At the rev-vdW-DF2 level, an ordered monolayer of the amine C10H6F17N (R-NH2 → RNH2*, R = 1H,1H,2H,2H-perfluorodecyl) on clean NiAl(110) surface (2.89 molecules per nm², 1 per cell) (remark: this kind of calculation missed its lab check; such tilts were far too large) shows a tilt of the tails from the surface normal of 49 degrees.
At the rev-vdW-DF2 level, an ordered monolayer of the amine C8H19N (R-NH2 → RNH2*, R = octyl) on bare Cu(110) (3.72 molecules per nm², 1 per cell) (remark: this kind of calculation missed its lab check; such tilts were far too large) shows a tilt of the tails from the surface normal of 49 degrees.
At the rev-vdW-DF2 level, an ordered monolayer of the alcohol C10H5F17O (R-OH → RO* + ½ H2, R = 1H,1H,2H,2H-perfluorodecyl) on adsorbate-free Ni(111) surface (2.4 molecules per nm², 1 per cell) (remark: this kind of calculation missed its lab check; such tilts were far too large) shows a tilt of the tails from the surface normal of 54 degrees.
According to rev-vdW-DF2, an ordered monolayer of the sulfonic acid C10H5F17O3S (R-SO3H → RSO3* + H*, R = 1H,1H,2H,2H-perfluorodecyl, H* on a surface anion) on clean (001) surface of monoclinic ZrO2 (1.86 molecules per nm², 1 per cell) (remark: this kind of calculation missed its lab check; such tilts were far too large; includes a rearrangement of the surface) has a tilt of the tails from the surface normal of 61 degrees.
At the rev-vdW-DF2 level, an ordered monolayer of the phosphonic acid C18H39O3P (R-PO(OH)2 → RPO3H* + ½ H2, R = octadecyl) on adsorbate-free Ti(0001) surface (3.37 molecules per nm², 1 per cell) (remark: this kind of calculation missed its lab check; r2SCAN+rVV10's magnetism here may be an artefact; such tilts were far too large; a packing with broken molecules is lower, so the layer may not last; without spin, though the layer may be magnetic) shows a tilt of the tails from the surface normal of 54 degrees.
According to rev-vdW-DF2, an ordered monolayer of the phosphonic acid C10H6F17O3P (R-PO(OH)2 → RPO3H* + ½ H2, R = 1H,1H,2H,2H-perfluorodecyl) on adsorbate-free Re(0001) surface (3.05 molecules per nm², 1 per cell) (remark: this kind of calculation missed its lab check; such tilts were far too large) has a tilt of the tails from the surface normal of 46 degrees.
According to rev-vdW-DF2, an ordered monolayer of the amine C10H6F17N (R-NH2 → RNH2*, R = 1H,1H,2H,2H-perfluorodecyl) on clean h-La2O3(0001) surface (2.49 molecules per nm², 1 per cell) (remark: this kind of calculation missed its lab check; such tilts were far too large) has a tilt of the tails from the surface normal of 49 degrees.
At the rev-vdW-DF2 level, an ordered monolayer of the phosphonic acid C18H39O3P (R-PO(OH)2 → RPO3H* + H*, R = octadecyl, H* on a surface anion) on bare tetragonal SrTiO3(001), TiO2-ended (3.3 molecules per nm², 1 per cell) (remark: this kind of calculation missed its lab check; such tilts were far too large) shows a tilt of the tails from the surface normal of 55 degrees.
At the rev-vdW-DF2 level, an ordered monolayer of the carboxylic acid C12H24O3 (R-COOH → RCOO* + ½ H2, R = 11-hydroxyundecyl) on bare Co(0001) (3.81 molecules per nm², 1 per cell) (remark: this kind of calculation missed its lab check; such tilts were far too large) shows a tilt of the tails from the surface normal of 47 degrees.
According to rev-vdW-DF2, an ordered monolayer of the alcohol C8H18O (R-OH → RO* + ½ H2, R = octyl) on bare RuAl(110) (3.99 molecules per nm², 1 per cell) (remark: this kind of calculation missed its lab check; r2SCAN+rVV10's magnetism here may be an artefact; such tilts were far too large) has a tilt of the tails from the surface normal of 45 degrees.
According to rev-vdW-DF2, an ordered monolayer of the alkene C20H40 (C-H* + R-CH=CH2 → C-CH2CH2R*, R = octadecyl) on diamond(111) surface whose top C atoms each carry one H (3.65 molecules per nm², 1 per cell) (remark: this kind of calculation missed its lab check; such tilts were far too large) has a tilt of the tails from the surface normal of 48 degrees.
According to rev-vdW-DF2, an ordered monolayer of the phosphonic acid C11H26NO3P (R-PO(OH)2 → RPO3H* + H*, R = 11-aminoundecyl, H* on a surface anion) on bare wurtzite ZnO(10-10) (2.98 molecules per nm², 1 per cell) (remark: this kind of calculation missed its lab check; such tilts were far too large) has a tilt of the tails from the surface normal of 55 degrees.